Sr₂Au₃Ga₅ (space group No. 72) was studied in DFT-r2SCAN, where its volume-normalised absorption cross-section of a small spherical particle in water over 400–700 nm equals 23 μm²/μm³ and its volume-normalised absorption cross-section of a small spherical particle in water over 700–1350 nm equals 4.8 μm²/μm³.

Within DFT-r2SCAN, Ni₃PtSi₄ (space group No. 11) is found to have a volume-normalised absorption cross-section of a small spherical particle in water over 400–700 nm of 13 μm²/μm³ and a volume-normalised absorption cross-section of a small spherical particle in water over 700–1350 nm of 7.3 μm²/μm³.